Computed values

electron-induced loss of a singly charged chlorine cation from gas-phase GeCl(OH)2 leaving neutral Ge(OH)2 and 2 free electrons
functional: CCSD(T)//ωB97X-D3(BJ)
remark: not checked against measurements
thermochemical threshold energy at 0 K: 14.68 eV